Calculated properties

crystal & space group & case & functional & peak figure of merit with electrons at 300 K for the calculated lattice \\
\hline
monoclinic SnMg$_{2}$GeN$_{4}$ & Pc & temperature: 300, bands: hse06, carriers: electrons, doping: 19 & derived from AMSET without the carriers' screening of phonons (r2SCAN's bands fitted to HSE06's, with spin-orbit coupling), and from the phonons' Boltzmann equation (r2SCAN) & 0.0028 \\